Calculated properties

(101) chalcopyrite MgSnP2 surface, a half-occupied layer of P termination above Mg, P and Sn, from the bulk band edges by HSE06 -> ionization energy 5.23 eV
TlBiS2 (thallium bismuth sulfide) in R-3m, antisite thallium on the bismuth sublattice, at the chemical potential limit most favorable to the defect by r2SCAN+rVV10 with HSE06 band edges (remark: further charges may be stable) -> formation energy with Fermi level at valence band top (charge 0) 0.24 eV, formation energy with Fermi level at valence band top (charge -1) 0.73 eV, formation energy with Fermi level at valence band top (charge -2) 0.96 eV
(10-10) ErMn2 surface in P6_3/mmc, Er2Mn termination above Mn by r2SCAN -> outer atoms move out from slab middle (Mn) -0.07 Å, outer atoms move out from slab middle (Er) -0.01 Å
(100) Zr3SnO8 surface in P-43m, 2 O termination above 2 Zr, from the bulk band edges by HSE06 -> ionization energy 8.77 eV
zinc-blende ZnS, tantalum diffusing interstitially, q = +2, unpaired electrons: 3 by RPA+ on r2SCAN's orbitals (remark: If the spin changes on the way, to 1 unpaired electrons, the barrier in r2SCAN could be as low as 1.21 eV; If the spin changes on the way, to 1 unpaired electrons, the barrier in HSE06 could be as low as 1.48 eV; this method missed its lab check) -> migration barrier (in all three dimensions) 1.69 eV
Tl2CS3 (thallium(I) trithiocarbonate) in C2/c, (110) face, Tl termination above S, from the bulk band edges by r2SCAN+rVV10 -> ionization energy 4.91 eV
chalcopyrite cadmium germanium phosphide, hole trapped by its own lattice distortion by r2SCAN (remark: no self-trapped carrier was found) -> trapping energy 0.00 eV
SrMgP3O2N5 in P21/c, Mg vacancy by HSE06 (remark: further charges may be stable) -> transition level above valence band (-1/-2) 1.07 eV, transition level below conduction band (-1/-2) 4.55 eV
BaReH9 in P63/mmc, (10-10) surface, ending in H over 4 H, Re and 2 H, from the bulk band edges by HSE06 -> electron affinity 3.16 eV
Sr6GaN5 in P6_3/mcm, neutral nitrogen vacancy defect, at (0.72, 0, 0.25), Wyckoff 6g, in the N-rich regime by r2SCAN -> unrelaxed formation energy 1.66 eV
Ba1.125Sr1.875GeO in Pnma, random alloy by r2SCAN+rVV10 -> mean nearest neighbour distances (Ba–O) 2.69 Å, mean nearest neighbour distances (Sr–O) 2.57 Å
(0001) 2H-niobium disulphide surface, S termination above Nb, from the bulk band edges by r2SCAN+rVV10 -> electron affinity 6.16 eV
Si2N2O in Cmc21, P on Si's site next to interstitial H by r2SCAN (remark: P_Si–H_i(+2) is lower with its parts further apart) -> metastable transition level above valence band (+2/+1) 2.58 eV
Re3As7 in Im-3m, In as a dilute alloying solute by r2SCAN (remark: it replaces As; with a chemical potential of 0.0 eV for the replaced atom) -> heat of solution from its element -0.77 eV
Ag3ThBr8 in R-3m by r2SCAN+rVV10 -> exfoliation energy 12.7 meV/Å², exfoliation energy 60 meV/atom, layer states at Fermi level 0.50 per eV per atom, layer work function 6.67 eV
LaNiBi in F-43m, (100) surface, ending in Ni over LaBi, from the bulk band edges by r2SCAN -> electron affinity 3.37 eV
In4AsP3 in Amm2, carbon substituting for phosphorus, Wyckoff position 4d (0, 0.25, 0.62) by r2SCAN+rVV10 with HSE06 band edges -> transition level above valence band (0/-1) 0.02 eV, transition level below conduction band (0/-1) 1.08 eV
AgMg2AlSe4 in I-42m by r2SCAN+rVV10 with HSE06 band edges -> p type limit above valence band 0.73 eV, n type limit below conduction band 0.90 eV
(01-12) dolomite-type MgSn(BO3)2 surface, a half-occupied layer of B2O2 termination above 2 O, from the bulk band edges by r2SCAN -> electron affinity 3.92 eV
Sr8Bi4OF2 in I4/mmm, (103) surface, ending in Sr over F, from the bulk band edges by HSE06 -> ionization energy 2.54 eV
Co2NiIrAl4 in R-3m by r2SCAN -> magnetic moment 0.00 μB per atom
Ba(NO3)Cl in Pnma, fluorine substituting for oxygen, Wyckoff 8d, x = 0.07, y = 0.55, z = 0.35, at equilibrium with the competing phases the host would decompose into by r2SCAN with HSE06 band edges (remark: further charges may be stable) -> formation energy with Fermi level at valence band top (charge +1) 1.59 eV, formation energy with Fermi level at valence band top (charge 0) 2.07 eV, formation energy with Fermi level at valence band top (charge -1) 5.13 eV
MgHgTe2 in I-42d, mercury interstitial by HSE06 (remark: further charges may be stable) -> transition level above valence band (+2/0) 0.92 eV, transition level below conduction band (+2/0) 0.71 eV
B11 TiAg in P4/nmm, (101) surface, ending in Ag over Ti by r2SCAN -> outer atoms move out from slab middle (Ag) -0.03 Å